formula, space group, system, functional, remark, ΔE_f [eV]
Y3Au2Ga, P4/mmm, "neutral Y interstitial, 24-atom cell, from the pure elements", DFT (PBEsol), -, 3.86
YPt₆Ga, No. 123, "neutral Ga-on-Y antisite defect, relative to the pure elements, supercell of 32 atoms", hybrid DFT (HSE06), doubtful: it includes the strain energy of another functional's geometry, 2.60
La2Zn5Al3, P-4m2, "neutral Al vacancy (5-fold site), 30-atom cell, from the pure elements", DFT (r2SCAN), -, 1.40
Pt5GaP, P4/mmm, "neutral Ga-on-Pt antisite (11-fold site), 28-atom cell, from the pure elements", DFT (r2SCAN), -, 0.70
Ga₉NAs₈, No. 157, "neutral vacant As site (site 1 of 3), relative to the pure elements, supercell of 36 atoms", DFT (r2SCAN), -, 3.19
Ra₂LaOsO₆, No. 225, "neutral vacant O site, relative to the pure elements, supercell of 30 atoms", r2SCAN+D3(BJ), not the ground state; doubtful: it includes the strain energy of another functional's geometry, 5.32
La₂IrIn₈, No. 123, "neutral native In interstitial, relative to the pure elements, supercell of 33 atoms", SOGGA, doubtful: it includes the strain energy of another functional's geometry, 0.63
Ca₃Au₈Sn₃, No. 2, "neutral Au-on-Sn antisite defect (8-fold site), relative to the pure elements, supercell of 28 atoms", hybrid DFT (HSE06), doubtful: it includes the strain energy of another functional's geometry, 0.27
Y₄Ir₇Ge₆, No. 229, "neutral vacant Ge site, relative to the pure elements, supercell of 34 atoms", DFT (PBEsol), -, 3.28
Cu₂BiInSe₄, No. 121, "neutral Se-on-Bi antisite defect, relative to the pure elements, supercell of 32 atoms", DFT (PBEsol), -, 1.39
Mg2Au9, P-1, "neutral Mg vacancy, 33-atom cell, Mg-rich", SevenNet-0 (machine-learned potential), -, 1.88
Mg₂YAg, No. 63, "neutral Ag-on-Mg antisite defect, relative to the pure elements, supercell of 32 atoms", DFT (PBEsol), -, -0.08
Ga₃PAsSb, No. 156, "neutral P-on-Ga antisite defect (next to 3 As and 1 P), relative to the pure elements, supercell of 36 atoms", r2SCAN+D3(BJ)-ATM, -, 2.74
Ti₂NbCo₃, No. 74, "neutral Co-on-Ti antisite defect (12-fold site), relative to the pure elements, supercell of 24 atoms", DFT (PBEsol), -, 1.16
Ga₄AlBP₆, No. 156, "neutral vacant Ga site (site 4 of 4), relative to the pure elements, supercell of 48 atoms", PET-OMat-S (machine-learned potential), -, 3.81
Mg₂NbIn, No. 123, "neutral vacant In site, relative to the pure elements, supercell of 32 atoms", r2SCAN+SOC, -, 2.94
V₂CoNiSi₂, No. 166, "neutral vanadium-on-Ni antisite defect, relative to the pure elements, supercell of 24 atoms", SOGGA11, doubtful: it includes the strain energy of another functional's geometry, 0.86
La3SeS2, P-3m1, "neutral La interstitial, 24-atom cell, from the pure elements", AM05, doubtful: it includes the strain energy of another functional's geometry, 4.73
Au5AgSb, P4/mmm, "neutral Ag vacancy, 28-atom cell, from the pure elements", DFT (PBEsol), -, 0.71
Hf₂MoRu, No. 123, "neutral B in an interstitial position, relative to the pure elements, supercell of 32 atoms", MACE-MPA-0 (machine-learned potential), -, -0.15
Ag₆Cu, No. 139, "neutral Cu-on-Ag antisite defect (site 3 of 3), Cu-rich limit, 35-atom supercell", PET-MAD-S 1.6 (machine-learned potential), -, 0.26
La₄AlSn₃, No. 25, "neutral vacant La site (next to 1 Al and 6 Sn), relative to the pure elements, supercell of 32 atoms", DFT (PBEsol), -, 2.82
RbAgZnS₂, No. 67, "neutral vacant Zn site, relative to the pure elements, supercell of 40 atoms", r2SCAN+D4, -, 3.72
GdFe₂, No. 227, "neutral Fe-on-Gd antisite defect, Fe-rich limit, 24-atom supercell", PET-OMat-S (machine-learned potential), -, 0.99
Ti₄AuSiN₂, No. 187, "neutral Si-on-Au antisite defect, relative to the pure elements, supercell of 32 atoms", SOGGA, doubtful: it includes the strain energy of another functional's geometry, -0.24
Ba₂SiS₄, No. 11, "neutral vacant Si site, relative to the pure elements, supercell of 28 atoms", vdW-DF-C09, doubtful: it includes the strain energy of another functional's geometry, 4.72
HfAuZn₄, No. 191, "neutral Au-on-Hf antisite defect, relative to the pure elements, supercell of 36 atoms", DFT (r2SCAN), -, 1.45
β-HCoO₂, -, "neutral vacant Co site, relative to the pure elements, supercell of 64 atoms", hybrid DFT (HSE06), doubtful: it includes the strain energy of another functional's geometry, 8.20
Mg₂CdZn₂O₅, No. 166, "neutral H in an interstitial position, relative to the pure elements, supercell of 40 atoms", DFT (PBEsol), -, 1.74
Y8CSe3S4, R-3m, "neutral C-on-S antisite (site 2 of 2), 32-atom cell, from the pure elements", DFT (PBEsol), -, 2.82
CdZnGeO4, Cm, "neutral O vacancy (site 1 of 8), 28-atom cell, from the pure elements", r2SCAN+D3(BJ)-ATM, -, 4.15
Ga₇AlSe₆S₂, No. 156, "neutral vacant Ga site (site 4 of 7), relative to the pure elements, supercell of 48 atoms", r2SCAN+D3(BJ), -, 3.06